{"formula": "galena (lead sulfide)", "case": "ε_biax = +0.5% in the (110) plane", "xc": "r2SCAN", "ρ [g/cm3]": 7.405, "mean NN distance [angstrom]": 2.989, "shortest S–neighbor distance in the first coordination shell [angstrom]": 2.989, "longest center-to-vertex distance in the S coordination polyhedron [angstrom]": 3.002, "strain along the (110) plane normal [%]": -0.376, "measured": "unstrained PbS (Fm-3m): density = 7.5 g/cm³ (300 K)"}
{"formula": "V9Nb2", "sg": "C2/m", "xc": "r2SCAN", "ρ [g/cm3]": 6.853, "mean NN distance [angstrom]": 2.583, "length of lattice vector a [angstrom]": 14.46, "b [angstrom]": 4.236, "unit-cell edge length c [angstrom]": 5.096, "β (conventional cell) [°]": 90.49}